| Crystal | Space group | Method | Result |
|---|---|---|---|
| UCuSn | P63/mmc | r2SCAN meta-GGA | bulk modulus 77 GPa |
| TlOsOBr4 | C2/m | r2SCAN+rVV10 | states at the Fermi level 0.36 per eV per atom |